Computed values

## monoclinic K2TiS3 (space group C2/c, no. 15)
r2SCAN+rVV10 results
m_e* along c: 0.42 mₑ
effective electron mass along a*: 7.2 mₑ
m_e* along b: 15 mₑ

## RbK3ZnSb2 (space group P63/mmc)
r2SCAN+rVV10 results
m_e* (∥ ab): 0.25 mₑ
m_e* along c: 0.21 mₑ

## monoclinic Na2BaHfF8 (space group P2/m, no. 10)
r2SCAN results
effective electron mass at 3° to the c direction: 0.65 mₑ
m_e* along b: 0.71 mₑ
CB effective mass m_e* at 3° from the a* direction: 0.89 mₑ

## monoclinic Tl2CmP2S7 (space group C2/m, no. 12)
r2SCAN+rVV10 results
m_e* along b: 0.68 mₑ
m_e* at 8° from the ab-plane normal: 1.4 mₑ
electron m* at 8° relative to the a axis: 3.3 mₑ

## tetragonal LiCu2SbS4 (space group I-42m, no. 121)
r2SCAN results
m_e* (∥ ab): 0.22 mₑ
m_e* along c: 0.19 mₑ

## triclinic PuPS4 (space group P-1, no. 2)
r2SCAN+rVV10 results
electron effective mass along a direction 3° from [1−10]: 3.0 mₑ
electron effective mass along a direction 3° from [110]: 32 mₑ

## monoclinic C12H16Br2 (space group P21/c, no. 14)
r2SCAN+rVV10 results
electron effective mass along a direction 19° from [101]: 0.34 mₑ
m_e* along b: 1.6 mₑ

## monoclinic CuMgMn3O8 (space group C2/m, no. 12)
r2SCAN+U results
m_e* along b: 1.5 mₑ
effective electron mass at 10° to the c direction: 4.3 mₑ
CB effective mass m_e* at 10° from the a* direction: 11 mₑ

## GdFeO3 (space group Pnma)
r2SCAN+U results
electron effective mass along the a axis: 2.8 mₑ
m_e* along c: 9.4 mₑ
m_e* along b: 9.5 mₑ

## orthorhombic Sr3TeO4Br2 (space group Amm2, no. 38)
r2SCAN results
m_e* along b: 0.69 mₑ
electron effective mass along the a axis: 0.82 mₑ
m_e* along c: 5.9 mₑ

## trigonal HgS2O6F2 (space group P-3, no. 147)
r2SCAN+rVV10 results
m_e* (∥ ab): 1.0 mₑ
m_e* along c: 1.2 mₑ

## tetragonal Cs2PBr5 (space group I4mm, no. 107)
r2SCAN+rVV10 results
m_e* (∥ ab): 0.59 mₑ
m_e* along c: 1.1 mₑ

## trigonal CsHgBr3 (space group P3121, no. 152)
r2SCAN+rVV10 results
m_e* (∥ ab): 0.54 mₑ
m_e* along c: 0.45 mₑ

## trigonal WMoTe2Se2 (space group P3m1, no. 156)
r2SCAN+rVV10 results
m_e* (∥ ab): 0.47 mₑ

## FeBr2 (space group Ibam)
r2SCAN+U+rVV10 results
m_e* along c: 9.6 mₑ
electron effective mass along the a axis: 23 mₑ

## triclinic C12H10N2O5 (space group P-1, no. 2)
r2SCAN+rVV10 results
electron effective mass along a direction 5° from [111]: 20 mₑ
CB effective mass m_e* at 34° from the a* direction: 40 mₑ

## monoclinic Ba2CaAmO6 (space group P21/c, no. 14)
r2SCAN results
electron effective mass along a direction 14° from [10−1]: 17 mₑ
m_e* along b: 20 mₑ
electron effective mass along a direction 21° from [101]: 25 mₑ

## Na4Mn2O5 (space group Fddd)
r2SCAN+U results
electron effective mass along the a axis: 0.82 mₑ
m_e* along c: 10 mₑ
m_e* along b: 44 mₑ

## Cs6H2ClF3 (space group C2/m)
r2SCAN+rVV10 results
m_e* along b: 0.67 mₑ
electron effective mass along a direction 19° from [10−1]: 0.84 mₑ
electron effective mass along a direction 22° from [101]: 0.98 mₑ

## triclinic LiLa2VO6 (space group P-1, no. 2)
r2SCAN results
electron effective mass along a direction 19° from [110]: 9.7 mₑ
electron effective mass along a direction 19° from [1−10]: 14 mₑ

## tetragonal KAgNi2F6 (space group P4/mmm, no. 123)
r2SCAN+U results
m_e* (∥ ab): 0.58 mₑ
m_e* along c: 0.88 mₑ

## monoclinic CrMoF5 (space group P21/c, no. 14)
r2SCAN+U results
m_e* along b: 3.2 mₑ
electron effective mass along the a axis: 3.5 mₑ
out-of-plane (⊥ ab) electron effective mass m*: 40 mₑ

## rhombohedral CsCuCo2Cl8 (space group R-3, no. 148)
r2SCAN+U+rVV10 results
m_e* (∥ ab): 3.4 mₑ
m_e* along c: 14 mₑ

## trigonal KCdAsF6 (space group P312, no. 149)
r2SCAN results
m_e* (∥ ab): 12 mₑ
m_e* along c: 1.8 mₑ

## rhombohedral MnONH (space group R3m, no. 160)
r2SCAN+rVV10 results
m_e* (∥ ab): 1.3 mₑ
m_e* along c: 14 mₑ

## trirutile LiNiFeF6 (space group P42nm, no. 102)
r2SCAN+U results
m_e* along c: 29 mₑ

## tetragonal SrAu2S2 (space group I41/amd, no. 141)
r2SCAN+rVV10 results
m_e* (∥ ab): 0.64 mₑ
m_e* along c: 0.28 mₑ

## orthorhombic VO(AsO4) (space group Pna21, no. 33)
r2SCAN results
electron effective mass along the a axis: 3.3 mₑ
m_e* along b: 5.6 mₑ
m_e* along c: 9.9 mₑ

## monoclinic K2SiS4 (space group C2/m, no. 12)
r2SCAN+rVV10 results
CB effective mass m_e* at 13° from the a* direction: 0.97 mₑ
m_e* along b: 1.1 mₑ
effective electron mass at 13° to the c direction: 3.3 mₑ

## triclinic C22H16Cd3N30S6 (space group P-1, no. 2)
r2SCAN+rVV10 results
electron m* at 5° relative to the a axis: 4.0 mₑ
electron effective mass at 5° from the b axis: 22 mₑ

## orthorhombic Cd3AsCl3 (space group Pnma, no. 62)
r2SCAN+rVV10 results
m_e* along b: 0.23 mₑ
electron effective mass along the a axis: 0.23 mₑ
m_e* along c: 0.25 mₑ

## rhombohedral YBi2ScO6 (space group R3, no. 146)
r2SCAN results
m_e* (∥ ab): 0.83 mₑ
m_e* along c: 0.67 mₑ